Calculated properties

Cu(Zn) Σ11 (113)/[1-10] symmetric tilt grain boundary, fcc Cu host with Zn at the boundary, 1 solute atom per 0.85 nm² by DFT-PBEsol (remark: the same calculation in r2SCAN missed its lab check) => E_seg at the most favorable segregation site, relative to a substitutional site in bulk Cu (negative if bound) -0.09 eV